First-principles data

HISS gives the (110) surface of Sc4NiCu3 (space group P4/mmm) (4.5 Å film) (remark: doubtful: it includes the strain energy of another functional's geometry) a γ_surf of 1.31 J m⁻². EAM (force field) gives the (100) surface of TaMo8 (space group I4/mmm) (9.4 Å film) a γ_surf of 2.41 J m⁻². r²SCAN predicts that a (11-20)-oriented surface of ordered Sc0.2In0.6Ga0.2N (space group R3m) (3.4 Å film) has a γ_surf of 1.28 J m⁻². HSE predicts that the (100) surface of NaAg2AsO4 (space group I-42m) (4.9 Å film) has a γ_surf of 0.56 J m⁻². GGA-PBEsol gives a (101)-oriented surface of AlGaSe4Sr (space group P4/nbm) (9.6 Å film) a γ_surf of 0.61 J m⁻². HSE gives a (10-10)-oriented surface of Ga2LaPd2Sc (space group P-3m1) (15.4 Å film) (remark: doubtful: it includes the strain energy of another functional's geometry) a γ_surf of 1.50 J m⁻². HSE predicts that a (100)-oriented surface of ordered CdSe0.6Te0.4 (space group I-4m2) (4.4 Å film) has a γ_surf of 0.22 J m⁻². HSE gives the (001) surface of Zn2NI (space group Pnma) (11.8 Å film) a γ_surf of 0.72 J m⁻². r2SCAN+SOC gives a (110)-oriented surface of Ag2PdY3 (space group P4/mmm) (7.5 Å film) a γ_surf of 1.09 J m⁻². EAM (force field) predicts that a (10-10)-oriented surface of MoNi3 (space group P6_3/mmc) (4.3 Å film) has a γ_surf of 1.63 J m⁻². LDA gives a (10-11)-oriented surface of Cr6Ge6Sc (space group P6/mmm) (3.8 Å film) (remark: doubtful: it includes the strain energy of another functional's geometry) a γ_surf of 1.72 J m⁻². HSE gives the (110) surface of Fe5Co3Pd2 (space group P4/mmm) (7.7 Å film) (remark: doubtful: it includes the strain energy of another functional's geometry) a γ_surf of 2.11 J m⁻². GGA-PBEsol predicts that the (010) surface of Li2BrI (space group Cm) (4.3 Å film) has a γ_surf of 0.15 J m⁻². GGA-PBEsol predicts that a (110)-oriented surface of AgScZn2 (space group Fm-3m) (4.5 Å film) has a γ_surf of 1.27 J m⁻². r²SCAN gives a (001)-oriented surface of Ca3In4Ni4 (space group I-43m) (3.8 Å film) a γ_surf of 1.15 J m⁻². SevenNet-0 (machine-learned potential) predicts that a (100)-oriented surface of KP2Rh2 (space group I4/mmm) (5.8 Å film) has a γ_surf of 0.93 J m⁻².